DD-PBE0 on HSE06 geometries run on w-aluminum nitride, nearest-neighbor V_N–Hf_Al pair, charge 0, spin 1, about Cs symmetry, nucleus: N with 4 Al at 1.87 to 1.91 Å, 3.57 Å from the atom with the most spin, mean of 2 alike finished: ¹⁴N Fermi contact hyperfine constant = 10.1 MHz, dipolar hyperfine coupling T of ¹⁴N (A∥ = A_iso + 2T) = 1.30 MHz, C_Q(¹⁴N) = -0.17 MHz, Voronoi atomic spin population ρ = 0.059 electrons
PBEsol on HSE06 geometries run on wurtzite GaN (P63mc), Ag on Ga's site, charge +1, spin 3/2, about C3v symmetry, nucleus: N with 4 Ga at 1.93 to 1.96 Å, 4.93 Å from the atom with the most spin, mean of 6 alike finished: ¹⁴N Fermi contact hyperfine constant = 0.81 MHz, dipolar hyperfine coupling T of ¹⁴N (A∥ = A_iso + 2T) = 0.70 MHz, C_Q(¹⁴N) = 0.17 MHz, Voronoi atomic spin population ρ = 0.041 electrons